Computed values

With DFT-r2SCAN, we obtain for In3As2Sb in Cm, No. 8 (remark: doubtful: it includes the strain energy of another functional's geometry) a relative energy taking the Cm atomic ordering with 50% unlike-species pairs as zero of 5.719 meV/atom.
With PBE+D3(BJ), we obtain for ordered WS1.25Se0.75 in Cm, No. 8 (Cm-ordered, unlike-pair fraction 40%) a relative energy taking the Cm atomic ordering with 50% unlike-species pairs as zero of 2.407 meV/atom.
Calculations on Ga5Al3N8 in P1 with DFT-PBEsol yield a relative energy taking the Cm atomic ordering with 50% unlike-species pairs as zero of -1.128 meV/atom.
With PET-OMAD-S (machine-learned potential), we obtain for Nb3AsP2 in Cm (Cm order with 42% unlike pairs) a relative energy taking the Cm atomic ordering with 50% unlike-species pairs as zero of 0.902 meV/atom.
Calculations on the magnesium cadmium zinc oxide MgCdZnO3 in P1, No. 1 (Cm-ordered, unlike-pair fraction 56%) with SevenNet-l3i5 (machine-learned potential) yield a relative energy taking the Cm atomic ordering with 50% unlike-species pairs as zero of -20.38 meV/atom.
Calculations on ordered WS0.75Se1.25 in Cm, No. 8 (Cm-ordered, unlike-pair fraction 55%) with GFN1-xTB (tight binding) yield a relative energy taking the Cm atomic ordering with 50% unlike-species pairs as zero of -1.350 meV/atom.
Calculations on Ga2AlAs3 in Cm (Cm order with 44% unlike pairs) with PBE+D3(BJ) (remark: doubtful: it includes the strain energy of another functional's geometry) yield a relative energy taking the Cm atomic ordering with 50% unlike-species pairs as zero of -0.336 meV/atom.
With PBE0, we obtain for SnSSe in Cm, No. 8 (remark: doubtful: it includes the strain energy of another functional's geometry) a relative energy taking the Cm atomic ordering with 50% unlike-species pairs as zero of 5.053 meV/atom.
Calculations on the indium aluminum antimonide InAl2Sb3 in Cm, No. 8 (Cm-ordered, unlike-pair fraction 44%) with vdW-DF (remark: doubtful: it includes the strain energy of another functional's geometry) yield a relative energy taking the Cm atomic ordering with 50% unlike-species pairs as zero of 5.064 meV/atom.
Calculations on the indium gallium nitride InGa2N3 in P3m1, No. 156 with GFN1-xTB (tight binding) yield a relative energy taking the Cm atomic ordering with 50% unlike-species pairs as zero of 22.69 meV/atom.